Simulation summary

Q: What does HSE give for a silicon–hydrogen defect pair (Si_Hf–H_i) in zircon-type HfSiO4 (q = +2, S = 1/2, approximately C1 symmetry)?
A: The summed spin population Σρ(H) is 0.00 electrons, the summed spin population Σρ(Hf) is -0.01 electrons, the summed spin population Σρ(O) is 1.03 electrons and the summed spin population Σρ(Si) is -0.01 electrons.

Task: estimate the HSE result for W on Hf's site next to interstitial H in HfZrO4 (space group Pc) (polar orthorhombic phase, Hf and Zr in alternate (001) planes, charge -2, spin 1/2, about C1 symmetry).
Answer: summed spin population Σρ(H) 0.03 electrons, summed spin population Σρ(Hf) 0.00 electrons, summed spin population Σρ(O) 0.17 electrons, summed spin population Σρ(W) 0.79 electrons and summed spin population Σρ(Zr) 0.01 electrons